InGaZnO$_{4}$ (amorphous, quench rate = 3 K/ps), Zn atom (with a share of the trapped electrons; neighbours O at 1.97, 1.99 and 2.17 Å; nearest metal Ga at 2.66 Å; 1.49 Å from the defect) at an O vacancy (charge 0; the missing O was bonded to 1 Ga and 2 Zn; nearest metals Zn at 1.5 Å, Ga at 1.7 Å, Zn at 1.9 Å, Zn at 3.2 Å and Zn at 3.5 Å) by r2SCAN meta-GGA (remark: not checked against measurements; a learned potential made the glass; with the core hole its sign may differ) → initial-state ΔBE(Zn 1s) vs. the Zn mean in the defect-free film 0.62 eV, initial-state Zn 1s core-level binding energy shift relative to the same atom in the defect-free structure 0.86 eV